Simulation summary

With r²SCAN+rVV10, we obtain for Fm$\bar{3}$m Co$_2$MnSn(110) covered by P6$_3$/mmc C(0001), coincidence cell 2 a work per unit area to separate the interface into two free surfaces of 0.426 J m-2, a minimum distance across the interface d$_{min}$ of 2.31 Å and a ΔΦ (C relative to Co$_2$MnSn) of -0.394 eV.

Calculations on Pd(111) on a TiO2-terminated SrTiO$_3$(001) (cubic perovskite structure) substrate with r²SCAN+rVV10 (remark: this method failed a lab check: a work of adhesion's change between two substrates) yield a reversible work per unit area to separate the interface into two free surfaces of 1.35 J m-2, a work of adhesion (lesser of the work of separation and twice the metal surface energy) of 1.35 J m-2 and a contact angle of 107 degrees.

Calculations on R$\bar{3}$m RbLaO$_2$(10$\bar{1}$4) covered by Im$\bar{3}$m Ta(110) with r²SCAN+rVV10 (remark: this method failed a lab check: work of separation) yield a work per unit area to separate the interface into two free surfaces of 1.43 J m-2.

With r²SCAN+rVV10, we obtain for Cmcm HfGe$_2$(010) covered by Im$\bar{3}$m Li(100), coincidence cell 2 a work per unit area to separate the interface into two free surfaces of 2.41 J m-2, a minimum distance across the interface d$_{min}$ of 2.62 Å and a ΔΦ (Li relative to HfGe$_2$) of -2.15 eV.